First-principles data

AuCuAg in P3m1 by vdW-DF-cx (remark: doubtful) => average Fermi velocity 10.84 10⁵ m/s
ZrTiCuIn in P4mm by WC (remark: doubtful) => average Fermi velocity 2.545 10⁵ m/s
hcp Ca in P63/mmc by WC => average Fermi velocity 3.285 10⁵ m/s
Sr2Cu in Fm-3m by GGA-PBEsol => average Fermi velocity 3.588 10⁵ m/s, G_VRH 4.84 GPa, Young's modulus E in the Hill approximation 13.43 GPa, elastic stiffness constant C11 48.13 GPa, elastic stiffness constant C12 5.88 GPa, elastic stiffness constant C44 0.55 GPa
CaLa2Zn in P4/mmm by mBEEF (remark: doubtful) => average Fermi velocity 2.641 10⁵ m/s
V2MoRu in Fm-3m by DFT-LDA (remark: doubtful) => average Fermi velocity 3.059 10⁵ m/s
Sr2RuGa in R3m by r2SCAN+SOC (remark: doubtful) => average Fermi velocity 3.424 10⁵ m/s
Sc2RuPd in P4/mmm by r²SCAN => average Fermi velocity 5.478 10⁵ m/s, direction-averaged Drude plasma frequency 4.084 eV, ω_p (basal plane) 3.643 eV, Drude plasma frequency for light polarized along c 4.846 eV, (ρλ)_avg over directions 21.18 10⁻¹⁶ Ω m², basal-plane resistivity scaling figure of merit (ρ_0λ) 25.12 10⁻¹⁶ Ω m²
MgPt2Ga in P4/mmm by MS2 (remark: doubtful) => average Fermi velocity 10.37 10⁵ m/s
MgZr in P-3m1 by TM (remark: doubtful) => average Fermi velocity 3.116 10⁵ m/s
Cu3Au-type Cu3Pt by HSE (remark: doubtful) => average Fermi velocity 8.217 10⁵ m/s
WPt2In in P4/mmm by GGA-PBEsol (remark: doubtful) => average Fermi velocity 4.140 10⁵ m/s